Computed values

PBE0-D3(BJ)/SMD//B3LYP-D4 run on the aqueous cleavage of the Hf-N bond of Hf(NH2)3-NHHf(NH2)3 (a cluster model of a nitrogen-rich nitride of Hf) by OH⁻, 3 further explicit waters, etchant at 1 mol/L, hydrolysis (remark: this method missed its lab check; the metal has fewer neighbors than in many solids, so may react far more easily than its film; the metal may hold too few waters; ωB97M-V's barriers on metals are below measured ones; forms with a further bridge, which can be much lower, were left out) finished: Gibbs free energy of activation ΔG‡ at 25 °C for the greatest climb from the reactants or any previously reached minimum = 45.4 kJ mol⁻¹, log10 of the Eyring rate constant per bond (s⁻¹) at 25 °C and 1 M etchant = 4.8
HSE06 + one-dimensional multiphonon theory run on indium gallium zinc oxide InGaZnO4 [P2/m], gold replacing gallium (Au_{Ga}), cation-ordered cell, M = 1 μB at charge +1, M = 0 μB at charge 0 (remark: other routes probably dominate; such values missed their lab check badly, and real capture can be far faster) finished: hole capture cross-section σ_p at 150 K via direct multiphonon emission, defect charge q = 0 before capture = 7.3e-18 cm², hole capture cross-section σ_p at 450 K via direct multiphonon emission, defect charge q = 0 before capture = 3.3e-18 cm², direct multiphonon hole capture coefficient at 300 K for the defect in charge state 0 = 3.7e-11 cm³/s, local Arrhenius activation energy of the cross-section for capturing a hole at charge 0, near 300 K = -0.02 eV